Cs₂MgH₄ [#139], +1.6% strain along [100], no Poisson relaxation
functional: AM05
remark: without LO-TO splitting
top zone-centre optical mode: 989 cm^-1

Cd₃MgSe₂Te₂ [#156]
functional: PBEsol
E_f: -0.57 eV atom⁻¹

Ti₂CrFe [#225]
functional: MACE-MPA-0 (machine-learned potential)
longitudinal wave speed c_L in a polycrystal: 6.844 km/s
polycrystalline transverse sound velocity: 3.584 km/s
Debye temperature Θ_D from the average sound velocity: 504.3 K

Xe [#194], P = 3 GPa
functional: HSE06+D3
average volume per atom: 45.4 Å3/atom